Simulation summary

ωB97X-D3(BJ) gives the gas-phase insertion WCl5 + SiCl2 → W(SiCl3)Cl4 an internuclear separation of the reacting W–Cl bond in the first reactant of 2.30 angstrom, a MBO(W–Cl) for the reacting bond in the first reactant of 1.10 and a q(W) (Hirshfeld, reactant 1) of 0.51 e.

ωB97X-D3(BJ) predicts that the gas-phase reaction WCl5 + SiH3OSiOSiH3 → W(SiCl(OSiH3)2)Cl4 (second reactant: a molecular model of a twofold Si, which is a silylene; surface modeled: silica) has an internuclear separation of the reacting W–Cl bond in the first reactant of 2.30 angstrom, a MBO(W–Cl) for the reacting bond in the first reactant of 1.10 and a q(W) (Hirshfeld, reactant 1) of 0.51 e.

ωB97X-D3(BJ) predicts that the WO2Cl2 + SiH3N(CH3)2 → WO2(N(CH3)2)Cl + SiH3Cl metathesis in the gas phase has an internuclear separation of the reacting W–Cl bond in the first reactant of 2.25 angstrom, a MBO(W–Cl) for the reacting bond in the first reactant of 1.09, a q(W) (Hirshfeld, reactant 1) of 0.78 e, a d(Si–N) of the reacting bond in the second reactant of 1.72 angstrom, a BO_Mayer(Si–N) of the reacting bond in reactant 2 of 1.11 and a Hirshfeld charge at the Si center of the second reactant of 0.34 e.

ωB97X-D3(BJ) gives the gas-phase reaction WCl5 + Si(OH)(OSiH3)3 → W(OH)Cl4 + SiCl(OSiH3)3 (second reactant: a molecular model of a lone silanol; surface modeled: silica) an internuclear separation of the reacting W–Cl bond in the first reactant of 2.30 angstrom, a MBO(W–Cl) for the reacting bond in the first reactant of 1.10, a q(W) (Hirshfeld, reactant 1) of 0.51 e, a d(Si–O) of the reacting bond in the second reactant of 1.63 angstrom, a BO_Mayer(Si–O) of the reacting bond in reactant 2 of 1.34 and a partial atomic charge (Hirshfeld) on the reacting silicon of the second reactant of 0.61 e.

ωB97X-D3(BJ) predicts that the gas-phase abstraction WCl5 + CH3 → WCl4 + CH3Cl has an internuclear separation of the reacting W–Cl bond in the first reactant of 2.30 angstrom, a MBO(W–Cl) for the reacting bond in the first reactant of 1.10 and a q(W) (Hirshfeld, reactant 1) of 0.51 e.

ωB97X-D3(BJ) predicts that the WCl5 + Si(NH2)4 → W(NH2)Cl4 + SiCl(NH2)3 transition state (gas phase) (doublet path; second reactant: a molecular model of an amino group; surface modeled: silicon nitride) (remark: another of the model's groups binds in the highest saddle, which may lie too low) has a bond-breaking W···Cl distance of 3.17 angstrom, a Mayer bond order of the breaking W–Cl bond of 0.29, a bond-breaking Si···N distance of 1.83 angstrom, a Mayer bond order of the breaking Si–N bond of 0.91, a length of the developing tungsten–nitrogen bond of 2.17 angstrom and a Mayer's bond order for the nascent tungsten-nitrogen bond of 0.68.

ωB97X-D3(BJ) gives a ligand-exchange intermediate for WO2Cl2(g) + AlI3(g) → WO2ClI(g) + AlClI2(g) (singlet spin state, old bonds retained alongside the new) a tungsten–chlorine distance for the bond that the reaction cleaves of 2.62 angstrom, a Mayer bond order (MBO) of the W–Cl bond cleaved during the reaction of 0.42, an aluminum–iodine distance for the bond that the reaction cleaves of 2.61 angstrom, a Mayer bond order (MBO) of the Al–I bond cleaved during the reaction of 0.67, a tungsten–iodine distance for the bond that the reaction forms of 2.73 angstrom and a Mayer bond order for the tungsten–iodine bond established in the course of the reaction of 0.71.

ωB97X-D3(BJ) gives gaseous WClBr2⁻ (quintet, anion of: dibromochlorotungsten) a W–Cl interatomic distance of 2.355 angstrom, a centre-to-ligand W–Br distance of 2.512 angstrom, a Br–W–Br interatomic angle of 93 deg, a smallest angle subtended at tungsten by its bromine and chlorine neighbours of 133 deg and a widest Br–W–Cl angle of 134 deg.